DFT results

Crystal & Symmetry & Method & Remark & Mean Fermi velocity [10⁵ m/s] \\
\hline
BaSrCuZn & #160 & r2SCAN+D3(BJ)-ATM & doubtful & 3.744 \\